Simulation summary

According to DFT-r2SCAN, interstitial O at the metastable form of the coincidence interface of IrAl(110) with O-terminated α-quartz SiO2(0001) (most stable interstitial site, one solute atom per 1.27 nm², matched at 10:6 surface cells, rotated by 0°, SiO2 strained by 1.4% and -0.6%) (remark: not checked against measurements; an idealized interface, with no sites tried inside the SiO2; the partner has distorted; the clean interface may be only metastable; the host has moments that may be an artifact) has an E<sub>segr</sub> vs interstitial solute in bulk IrAl (<0 = bound) of -3.97 eV.

According to DFT-r2SCAN, N interstitial solute at the Sigma 5 (310) symmetric tilt grain boundary with tilt axis [001] in CsCl-type IrAl (one impurity atom per 0.85 nm²) (remark: not checked against measurements) has an E<sub>seg</sub>,min (bulk interstitial reference in IrAl, negative = bound) of -2.97 eV.